Computed values

When the reaction Si2H6(g) → SiH3* + SiH3* (dissociative adsorption) at two neighbouring top atoms (bare Si and bare Si) on otherwise H-covered Si(111) (1.15 nm² cell) is calculated with transition-state theory on HSE06-D3(BJ)//r2SCAN+rVV10 (remark: r2SCAN+rVV10 missed its lab check on barriers), the decadic logarithm of the rate per available site in 1/s, from the gas phase over the barrier, at 1 Torr and 400 °C is 1.5, the decadic logarithm of the rate per available site in 1/s, from the gas phase over the barrier, at 1 Torr and 600 °C is 1.8, the decadic logarithm of the rate per available site in 1/s, from the gas phase over the barrier, at 1 Torr and 800 °C is 2.1, the decadic logarithm of the rate per available site in 1/s, from the gas phase over the barrier, at 1 Torr and 1000 °C is 2.3, the log10 k_ads→TS (k in s⁻¹) at 400 °C is 7.5 and the log10 k_ads→TS (k in s⁻¹) at 600 °C is 8.5.